Crystal & Case & Theory & Remark & Biaxial strain coefficient of the formation energy, (001) plane, tensile strain positive, charge state q = 0 [meV/%] & ∂E$_{form}$/∂ε for [100] uniaxial loading with free lateral relaxation, tensile strain positive, charge 0 [meV/%] \\
\hline
baddeleyite-type HfO$_2$ & defect pair of a S dopant on an O site and a Ta dopant on a Hf site, most favourable atomic arrangement for each defect charge & DD-r2SCAN & the supercell may bias an open shell's anisotropy; not checked against measurements & -254 & -13 \\